HSE06 on r2SCAN+rVV10 geometries predicts that a vacuum-separated ZrO2 (001) slab containing 6 cation planes and constructed from the tetragonal structure (space group P42/nmc) (indexed on a 3.6 × 3.6 × 5.2 Å cell, with 4 H2O taken up on each face per 26 Å² cell) (remark: not checked against measurements) has a total energy of the corresponding bulk phase relative to the bulk m-phase (P21/c) of 95.3 meV per cation.
PBEsol on r2SCAN+rVV10 geometries gives a free-standing (001) slab of polar orthorhombic (Pca21) Hf0.5Zr0.5O2 with 6 cation layers (polar axis c, Hf and Zr in alternate planes, with 1 × (O²⁻ added on the positive face and O²⁻ taken off on the negative face) per 26 Å² cell, faces named by its polarization as cut) (remark: not checked against measurements) a total energy of the corresponding bulk phase relative to the bulk m-phase (P21/c) of 55.8 meV per cation.
PBEsol on r2SCAN+rVV10 geometries predicts that a free-standing (011) slab of polar orthorhombic (Pca21) HfO2 with 8 cation layers (polar axis c, with 2 × (F⁻ added on the positive face and O replaced by F on the negative face) per 37 Å² cell) (remark: not checked against measurements) has a total energy of the corresponding bulk phase relative to the bulk m-phase (P21/c) of 60.0 meV per cation.